Simulation summary

PBEsol predicts that LiMgAuSn (F-43m) (r2SCAN structure) (remark: the lattice has imaginary phonons at 295 K in one or more functionals) has a Sharvin conductance per unit area through the (001) plane of 0.290 ×10¹⁵ S/m², a Sharvin conductance per unit area through the (110) plane of 0.290 ×10¹⁵ S/m² and a Sharvin conductance per unit area through the (111) plane of 0.302 ×10¹⁵ S/m².

HSE06 predicts that CsCl-type LaMg (r2SCAN lattice parameters and atomic positions) has a Sharvin conductance per unit area through the (001) plane of 0.397 ×10¹⁵ S/m², a Sharvin conductance per unit area through the (110) plane of 0.463 ×10¹⁵ S/m² and a Sharvin conductance per unit area through the (111) plane of 0.490 ×10¹⁵ S/m².

r2SCAN predicts that α-Ti (P63/mmc) (remark: not checked against measurements; the lattice has imaginary phonons at 295 K in one or more functionals) has a Sharvin conductance per unit area through the (0001) plane of 0.684 ×10¹⁵ S/m², a Sharvin conductance per unit area through the (101̄0) plane of 0.593 ×10¹⁵ S/m², a Sharvin conductance per unit area through the (112̄0) plane of 0.609 ×10¹⁵ S/m², a Sharvin conductance per unit area through the (101̄1) plane of 0.619 ×10¹⁵ S/m² and a ⟨G/A⟩ in the ballistic limit, averaged over all plane normals of 0.630 ×10¹⁵ S/m².

PBEsol gives hexagonal Ga1 Hf1 Ni1 (P6̄2m, No. 189) (r2SCAN lattice parameters and atomic positions) a Sharvin conductance per unit area through the (0001) plane of 0.579 ×10¹⁵ S/m², a Sharvin conductance per unit area through the (101̄0) plane of 0.0789 ×10¹⁵ S/m², a Sharvin conductance per unit area through the (112̄0) plane of 0.0788 ×10¹⁵ S/m² and a Sharvin conductance per unit area through the (101̄1) plane of 0.502 ×10¹⁵ S/m².

LAK predicts that hexagonal C1 Re2 (P6₃/mmc, No. 194) (r2SCAN lattice parameters and atomic positions) has a Sharvin conductance per unit area through the (0001) plane of 0.885 ×10¹⁵ S/m², a Sharvin conductance per unit area through the (101̄0) plane of 0.497 ×10¹⁵ S/m², a Sharvin conductance per unit area through the (112̄0) plane of 0.494 ×10¹⁵ S/m² and a Sharvin conductance per unit area through the (101̄1) plane of 0.556 ×10¹⁵ S/m².

HSE06 gives hexagonal YPdAl (P6̄2m, No. 189) (r2SCAN lattice parameters and atomic positions) a Sharvin conductance per unit area through the (0001) plane of 0.725 ×10¹⁵ S/m², a Sharvin conductance per unit area through the (101̄0) plane of 0.420 ×10¹⁵ S/m², a Sharvin conductance per unit area through the (112̄0) plane of 0.424 ×10¹⁵ S/m² and a Sharvin conductance per unit area through the (101̄1) plane of 0.703 ×10¹⁵ S/m².

r2SCAN with spin–orbit coupling gives tetragonal Ag2 Si2 Sr1 (I4/mmm, No. 139) (remark: not checked against measurements) a Sharvin conductance per unit area through the (001) plane of 0.540 ×10¹⁵ S/m², a Sharvin conductance per unit area through the (100) plane of 0.453 ×10¹⁵ S/m², a Sharvin conductance per unit area through the (110) plane of 0.452 ×10¹⁵ S/m², a Sharvin conductance per unit area through the (101) plane of 0.469 ×10¹⁵ S/m², a Sharvin conductance per unit area through the (111) plane of 0.457 ×10¹⁵ S/m² and a ⟨G/A⟩ in the ballistic limit, averaged over all plane normals of 0.486 ×10¹⁵ S/m².

HSE06 gives CaPtSi (Pnma) (r2SCAN structure, axes b < a < c) a Sharvin conductance per unit area through the (111) plane of 0.502 ×10¹⁵ S/m².

LAK gives hexagonal B1 Lu1 Pt2 (P6₂22, No. 180) (r2SCAN lattice parameters and atomic positions) a Sharvin conductance per unit area through the (0001) plane of 0.130 ×10¹⁵ S/m², a Sharvin conductance per unit area through the (101̄0) plane of 0.117 ×10¹⁵ S/m², a Sharvin conductance per unit area through the (112̄0) plane of 0.115 ×10¹⁵ S/m² and a Sharvin conductance per unit area through the (101̄1) plane of 0.127 ×10¹⁵ S/m².

HSE06 gives orthorhombic Pd2 Si1 Y1 (Pnma, No. 62) (structure relaxed with r2SCAN, axes chosen so that a > b > c) a Sharvin conductance per unit area through the (001) plane of 0.162 ×10¹⁵ S/m², a Sharvin conductance per unit area through the (100) plane of 0.219 ×10¹⁵ S/m², a Sharvin conductance per unit area through the (010) plane of 0.325 ×10¹⁵ S/m², a Sharvin conductance per unit area through the (110) plane of 0.269 ×10¹⁵ S/m², a Sharvin conductance per unit area through the (101) plane of 0.198 ×10¹⁵ S/m² and a Sharvin conductance per unit area through the (011) plane of 0.239 ×10¹⁵ S/m².

r2SCAN with spin–orbit coupling predicts that LuIrSi (Pnma) (r2SCAN structure, axes b < a < c) has a Sharvin conductance per unit area through the (111) plane of 0.231 ×10¹⁵ S/m².

PBEsol predicts that SrAu2 (Imma) (r2SCAN structure, axes a < b < c) has a Sharvin conductance per unit area through the (001) plane of 0.406 ×10¹⁵ S/m², a Sharvin conductance per unit area through the (100) plane of 0.426 ×10¹⁵ S/m², a Sharvin conductance per unit area through the (010) plane of 0.304 ×10¹⁵ S/m², a Sharvin conductance per unit area through the (110) plane of 0.423 ×10¹⁵ S/m², a Sharvin conductance per unit area through the (101) plane of 0.426 ×10¹⁵ S/m² and a Sharvin conductance per unit area through the (011) plane of 0.366 ×10¹⁵ S/m².